r²SCAN run on As8IrPd3 (space group R-3), (0001) facet, 6.9 Å thick finished: nearest-neighbor distance averaged over all atoms = 2.494 Å, film thickness t from the outermost nuclear positions = 6.083 Å, shortest interatomic distance = 2.442 Å
HSE run on GdZnPO (space group R-3m), (11-20) surface, 7.8 Å film finished: largest on-site spin moment = 6.852 μ_B
r²SCAN run on Sr2Ag3GaAl4 (space group P-4m2), neutral Ag vacancy (4-fold site), 30-atom cell finished: mean density of states in a window of roughly ±0.4 eV centred on E_F = 0.430 states/eV per atom
r²SCAN+SOC run on Au4BaLa (space group I-4m2), (100) facet, 6.3 Å thick finished: work function = 3.3 eV
vdW-DF3-opt1 run on Au4Cu (space group I4/mmm) (remark: doubtful: the k-mesh, or the interpolation on it, may be too coarse) finished: mean density of states in a window of roughly ±0.4 eV centred on E_F = 0.264 states/eV per atom
GGA-PBEsol run on Mg2In5Bi (space group Pbam), (100) surface, 6.8 Å film finished: mean density of states in a window of roughly ±0.2 eV centred on E_F = 0.432 states/eV per atom
r²SCAN+SOC run on In5P2Sb3 (space group Immm), (010) facet, 8.7 Å thick (remark: doubtful: it includes the strain energy of another functional's geometry) finished: surface energy per unit area = 0.4 J m⁻²
rVV10 run on Sc5CN4 (space group I4/m) finished: calculated energy gap = 0.0 eV
GGA-PBEsol run on BiInMg2 (space group Pmmn), Hg substituting for In, substituted fraction x = 1/8 finished: mean density of states in a window of roughly ±0.4 eV centred on E_F = 0.446 states/eV per atom
vdW-DF3-opt2 run on Ni8PtV2 (space group C2/m), (100) facet, 12.4 Å thick finished: work function = 5.0 eV
GGA-PBEsol run on Br4Cl2K2Nb (space group C2/m) finished: volume per atom = 29 Å³/atom
N12 run on Ca3Cu3P2Sb (space group P-62m) finished: calculated energy gap = 0.0 eV
TM run on Au6CuSn12 (space group R-3), (10-11) facet, 7.7 Å thick finished: calculated energy gap = 0.0 eV
r²SCAN+D3(BJ)-ATM run on BaO6Ru2 (space group Pbam), (100) facet, 12.0 Å thick finished: work function = 4.7 eV
r²SCAN run on Ga2AlAsSe3 (space group Cm), (010) surface, 5.8 Å film (remark: doubtful: the cell's symmetry or starting geometry may have kept it from a lower structure) finished: calculated lowest direct band-gap energy E_dir = 0.822 eV
HISS+SOC run on Ca3IrAl3Si2 (space group P-62m), (10-10) surface, 11.8 Å film finished: work function = 2.9 eV
HSE run on TiW7 (space group Im-3m), Zr substituting for Ti, substituted fraction x = 1/4 finished: substitutional energy = 0.9 eV
HSEsol run on HfRuPdGa (space group I-4m2), (100) surface, 4.2 Å film finished: work function = 4.1 eV
HSE run on CdO2Zn (space group Pna2_1), (010) facet, 6.9 Å thick finished: surface energy per unit area = 0.9 J m⁻²
r²SCAN run on TiNb2WAl12 (space group Cmm2), neutral H interstitial, 48-atom cell finished: mean density of states in a window of roughly ±0.4 eV centred on E_F = 0.191 states/eV per atom
r²SCAN+rVV10 run on HfSe3TeZr (space group C2/m), atomically thin sheet, 3 ML finished: electron affinity = 5.2 eV
RS-DDH run on As2Cu2K3Rb (space group Pm), neutral Rb monovacancy, 32-atom host supercell (remark: doubtful: the run may have ended in a false, metastable or unconverged electronic or spin state) finished: calculated max. energy gap near E_F = 0.934 eV, largest on-site spin moment = 0.164 μ_B
r²SCAN+SOC run on Ag3Ba2GaSn4 (space group P-4m2), Cd substituting for Ag (4-fold site), substituted fraction x = 1/12 finished: mean density of states in a window of roughly ±0.4 eV centred on E_F = 0.367 states/eV per atom
r²SCAN run on ErH3O3 (space group P63/m), (0001) surface, 7.0 Å film (remark: not the ground state) finished: electron affinity = 2.1 eV